At the ωB97M-V//r²SCAN+rVV10 with a CCSD(T) cluster correction level, the ligand transfer F* + HCOOH → HCOO* + HF, which hands HCOO to a top Si atom (originally bonded to 3 O and 1 F) on amorphous SiO2 with 4.1×10¹⁴ F atoms/cm² (1.45 nm² surface cell) (remark: r2SCAN+rVV10 missed its lab check on barriers; one patch of a glass that a learned potential made; the surface is metastable, as it has a lower form) shows an energy barrier from the adsorbed state of 1.25 eV, a transition-state energy relative to the separated reactants of 0.66 eV, an energy barrier of the back reaction from the adsorbed products of 0.60 eV and an effective activation energy Ea,eff (largest uphill climb from any state to a later one, desorption included) of 1.25 eV.
At the r²SCAN+rVV10 level, the etch step (*Si)SiCl3 → *SiCl + SiCl2(g) (SiCl2 leaving; once the site has reacted with 2 Cl2) on (100) surface of Si0.5Ge0.5 in the 2×1 reconstruction with one Cl at each end of every dimer (at the Si coordinated before reaction to three Cl (2.05, 2.05, 2.06 Å) and one Si (2.46 Å), the 2.06 Å and 2.46 Å bonds breaking, 1.22 nm² cell) (remark: this method missed its lab check on barriers; includes the strain of a crowded layer; one random arrangement of the alloy) shows an E_act of 0.82 eV and a largest forward energy span between any two states of the reaction profile, including desorption of 1.07 eV.
At the rev-vdW-DF2//r²SCAN+rVV10 level, the reaction BCl2* + H* → BCl* + HCl(g) (elimination from an adsorbed fragment; the group's Cl leaves with the other site's H, and its B atom bonds to that site) at the two atoms of one dimer (Ge-BCl2 and Ge-H) on 2×1-reconstructed Ge(001), otherwise H-terminated (2.56 nm² surface cell) (remark: not checked against measurements) shows a ΔE‡ of 2.22 eV.
According to RPBE//r²SCAN+rVV10, the reaction Ge2H6(g) + H* → GeH3* + GeH4(g) (exchange with a surface group; the molecule's Ge atom gives one of its own H atoms to the leaving group, and takes the surface's) at a surface Si atom on H/Si(110) (1.25 nm² surface cell) (remark: not checked against measurements; a lower path may exist) has a reaction barrier, largest energy increase from a minimum to a saddle of 1.55 eV, a transition-state energy relative to the separated reactants of 1.71 eV and a reverse barrier (largest rise from a minimum to a saddle) of 1.39 eV.